First-principles data

DFT (r2SCAN) gives Zr$_3$Te (zirconium telluride) in #11 a principal EFG component V$_{zz}$ at the Te site of -9.66 ×10²¹ V/m² and an EFG asymmetry parameter η at the Te site of 0.63.

r2SCAN+rVV10 predicts that Sn$_3$BiAs$_4$ (tin bismuth arsenide) in #65 has a shortest Sn–As bond length of 2.84 Å and a shortest Bi–As bond length of 2.94 Å.

r2SCAN+rVV10 predicts that InSb2Te in P4/mmm has a volume-normalized absorption cross section of a small nanosphere in water (400–700 nm) of 13 μm²/μm³ and a volume-normalized absorption cross section of a small nanosphere in water (700–1350 nm) of 3.5 μm²/μm³.

r2SCAN+U gives BiCoPa$_2$O$_8$ (bismuth cobalt protactinium oxide) in #82 a maximum sphere-projected spin moment of 2.94 Bohr magnetons.